- SrGaGeH [P3m1]: HSE06 + spin-orbit coupling equilibrium electron-hole pair density of the undoped crystal at 600 K 3.4e+15 cm⁻³, equilibrium electron-hole pair density of the undoped crystal at 900 K 1.6e+17 cm⁻³
- low-temperature Ru₂Ge₃: HSE06 hybrid DFT equilibrium electron-hole pair density of the undoped crystal at 600 K 1.6e+16 cm⁻³, equilibrium electron-hole pair density of the undoped crystal at 900 K 5e+17 cm⁻³
- Hg2CdTe2S [Cmc21]: HSE06 + spin-orbit coupling equilibrium electron-hole pair density of the undoped crystal at room temperature 2.2e+14 cm⁻³, equilibrium electron-hole pair density of the undoped crystal at 600 K 7.6e+16 cm⁻³, equilibrium electron-hole pair density of the undoped crystal at 900 K 7.2e+17 cm⁻³
- Ta₂CrB₂ [P4/mbm, #127]: r²SCAN + spin-orbit coupling (remark: The undoped crystal's own electrons and holes change the coefficient by 10 μV/K or more up to 10²¹ per cm³ at 300 K, up to 10²¹ at 600 K and up to 10²¹ at 900 K, and the second set's often at heavier doping and lower temperature too. Those values hang on the overlap, and on giving electrons and holes the same relaxation time. r2SCAN can close a real gap) equilibrium electron-hole pair density of the undoped crystal at room temperature 1.1e+21 cm⁻³, equilibrium electron-hole pair density of the undoped crystal at 600 K 1.2e+21 cm⁻³, equilibrium electron-hole pair density of the undoped crystal at 900 K 1.5e+21 cm⁻³